Computed values

Compound	Symmetry	System	Theory	Remark	Result
excess Pb atom in non-crystalline Al2O3	-	net charge +4, mean of per-cell minimum-energy sites	r²SCAN	this method missed its lab check; a learned potential made the glass	nearest-neighbour distance from Pb 2.08 angstrom
gaseous GaMe3(C2H4)⁻	-	doublet, anion of: (ethylene)trimethylgallium	ωB97X-D3(BJ)	-	stockholder (Hirshfeld) charge on Ga 0.37 e; sum of Hirshfeld atomic charges within each CH3 ligand -0.32 e; sum of Hirshfeld atomic charges over the ethylene ligand -0.41 e; Hirshfeld ρs(Ga) 0.08; Hirshfeld spin population on each methyl ligand 0.01; Hirshfeld spin population on the ethylene ligand 0.88
InGaZnO4 in a low-density amorphous state at 4.75 g/cm³	-	O atom (bonded to 3 Ga and 1 Zn; 3.61 Å from the defect) at an O vacancy holding one H (charge +1; as H on metal; the missing O was bonded to 2 In and 1 Ga; nearest metals Ga at 1.8 Å, In at 2.3 Å, In at 2.4 Å, Ga at 3.3 Å and Zn at 3.4 Å)	r²SCAN	such values missed their lab check; a learned potential made the glass	electric quadrupole coupling constant C_Q of the O-17 nucleus -1.82 MHz; ηQ 0.77
SrAu2	Imma	r2SCAN structure, axes a < b < c	r2SCAN + Boltzmann transport with a constant relaxation time	this method missed its lab check on Hall coefficients for a constant mean free path	ordinary RH at 295 K (H ∥ a, low-field limit, negative if electron-like) -3.45 ×10⁻¹⁰ m³/C; ordinary RH at 295 K (H ∥ b, low-field limit, negative if electron-like) -0.326 ×10⁻¹⁰ m³/C; ordinary part of the weak-field Hall coefficient at 295 K for H//c (RH < 0 if electron-like) -2.67 ×10⁻¹⁰ m³/C; ordinary ⟨RH⟩ (295 K, B → 0, orientation average) -2.15 ×10⁻¹⁰ m³/C
nitrogen incorporated in place of oxygen in an amorphous oxide of In, Ga and Zn in the atomic ratio 3:2:1	-	O site with bonds of 1.88 Å to Ga, 1.98 Å to Zn, and 2.36 and 2.58 Å to In before substitution	DD-PBE0	a learned potential made the glass; not checked against measurements, and a related check on crystals missed; a single hole may be bound too weakly; one site in one model	E_CBM - E(+/0) 1.24 eV; E_CBM - E(0/-) 1.44 eV; E(+/0) - E_VBM 2.03 eV; E(0/-) - E_VBM 1.82 eV
hydroxylated (-111) surface of monoclinic ZrO2, with 4.5 bridging OH groups per nm²	-	reaction O-[C6H11]* + Ru(EtCp)2 → O-Ru(EtCp)* + [C6H11]EtCp (Ru(EtCp)2 = bis(ethylcyclopentadienyl)ruthenium) at a full inhibitor layer of 3-hexyne (bound by hexyne + H* → C6H11*; 3.0 per nm²), less one molecule per cell,, surface cell area 1.33 nm²	r2SCAN+rVV10	not checked against measurements; other bonds change too; the reference layer relaxed to a lower form	final-state energy with products adsorbed, relative to reactants at infinite separation 1.68 eV
the gas-phase dissociative electron attachment e⁻ + WO(NH2) → W(NH2) + O⁻	-	-	PBE0-D3(BJ)//ωB97X-D3(BJ)	not checked against measurements; a ground state's spin is unsure	thermochemical onset at 0 K 6.07 eV
clean cobalt (0001) surface	-	ordered monolayer of the phosphonic acid C11H23O3P (R-PO(OH)2 → RPO3H* + ½ H2, R = undec-10-enyl), 4.76 × 10¹⁴ molecules/cm², 1 per cell	rev-vdW-DF2	this kind of calculation missed its lab check; such tilts were far too large	chain tilt angle from the surface normal 18 °
SiOCN (amorphous, 11 at% H, model formula Si40O40N18C10H14)	-	one triplet O2 molecule, at one cell's bottleneck, in a ring of 10 Si, 4 C and 6 O atoms, centred 1.34 Å from the nearest atom of the undisturbed glass, closest contact O to H 2.14 Å, at the transition state	r2SCAN+rVV10	the glass is a bond-switching model; the search can miss sites where the gas takes an electron or reacts; the barrier is only a lower bound for its path	net Bader charge on the molecule -0.05 e; retained fraction of the free molecule's spin moment, m/m_free 0.98; guest molecule bond length 1.226 angstrom; maximum displacement d_max of any glass atom 1.21 angstrom; strain energy E_strain of the host glass 0.37 eV
F-terminated m-HfO2(-111) (18.3 F nm⁻²)	-	etch step *HfF5 + *O + HF(g) + H2O(g) → *HfF5-F + *O-H + H2O(g) (HF splitting its H-F bond over HfF5 and O, with H2O as the proton's relay), 1.31 nm² supercell	RPBE//r2SCAN+rVV10	not checked against measurements; the surface is metastable, as it has a lower form	E_ads of both molecules together before reaction (negative if bound) -0.71 eV
c-boron nitride	-	Be_B, at the chemical-potential limit giving the lowest formation energy, Δμ(Be) = -1.33 eV, Δμ(B) = -1.6 eV (elemental references)	r2SCAN with HSE06 band edges	not checked against measurements	formation energy E_f of the defect with charge 0 for a Fermi level at the top of the valence band 2.50 eV; formation energy E_f of the defect with charge -1 for a Fermi level at the top of the valence band 3.12 eV; defect formation energy at mid-gap 0.23 eV
cleavage of the In–O bond by HF in water for the In(OH)F(H2O)-OIn(OH)2(H2O) cluster model of In2O3	-	3 additional explicit water molecules, 1 M etchant, pathway in which the metal first binds the incoming group	ωB97M-V/SMD//B3LYP-D4	this method missed its lab check; includes the metal's uptake of water; the metal may hold too few waters; forms with a further bridge, which can be much lower, were left out	reactant-complex free energy at 25 °C, referenced to the free reactants -61.9 kJ mol⁻¹; ΔG_TS1 relative to the sum of the isolated reactants (In–F bond making, T = 25 °C) -43.0 kJ mol⁻¹; G_rel of the intermediate after coordination of a new non-water ligand to the metal and before bond cleavage (25 °C, reference: separated reactants) -95.3 kJ mol⁻¹; ΔG_TS2 relative to the free reactants (In-O breaking, T = 25 °C) -50.1 kJ mol⁻¹; free energy of the product complex with respect to the isolated reactants at 25 °C -54.3 kJ mol⁻¹
a-In–Ga–Zn–O with cation ratio In:Ga:Zn = 3:1:1	-	O atom (bonded to 2 In and 1 Ga; 3.05 Å from the defect) at an O vacancy holding one H (charge +1; as H on metal; the missing O was bonded to 2 In and 1 Zn; nearest metals In at 1.9 Å, In at 2.2 Å, Zn at 3.0 Å, Ga at 3.2 Å and In at 3.7 Å)	HSE06 on r2SCAN geometries	such values missed their lab check; a learned potential made the glass; includes a lasting rearrangement of the glass	electric quadrupole coupling constant C_Q of the O-17 nucleus 4.32 MHz
m-Hf0.5Zr0.5O2 (space group P21/c) with substitutional Y at 3.12% and Gd at 3.12% of cation sites plus charge-compensating vacancies at 1.56% of O sites	-	cell and ions relaxed to zero stress, single Hf15Zr15YGdO63 SQS cell	PBEsol	not checked against measurements	shortest axis of the pseudocubic unit cell 5.149 angstrom; intermediate axis length of the pseudocubic unit cell 5.201 angstrom; longest pseudocubic lattice parameter 5.311 angstrom
a-In–Ga–Zn–O with cation ratio In:Ga:Zn = 1:1:2	-	O atom (bonded to 1 Ga and 2 Zn; 2.82 Å from the defect) at interstitial H (charge -1; as a hydroxyl; nearest metals Zn at 2.4 Å, Zn at 2.5 Å, In at 2.7 Å, Zn at 2.8 Å and Zn at 3.3 Å)	r²SCAN	not checked against measurements; a learned potential made the glass; metals trap two of the electrons, and in HSE06 such forms are almost never as stable as charge +1; includes a lasting rearrangement of the glass; without the cell's charged background, about 0.2 eV higher per unit of positive charge; with the core hole its sign may differ	initial-state oxygen 1s core-electron binding energy minus its mean value in the film without defects -0.01 eV; O 1s BE shift (initial state only, same atom, defective minus pristine) 0.35 eV
indium zinc oxide (amorphous, 1 In per 3 Zn)	-	O atom (bonded to 4 Zn; 3.28 Å from the defect) at an O vacancy (charge +2; the missing O was bonded to 4 Zn; nearest metals Zn at 2.4 Å, Zn at 2.5 Å, Zn at 2.6 Å, Zn at 2.6 Å and Zn at 3.3 Å)	LAK on r2SCAN geometries	such values missed their lab check; a learned potential made the glass; includes a lasting rearrangement of the glass	electric quadrupole coupling constant C_Q of the O-17 nucleus 2.10 MHz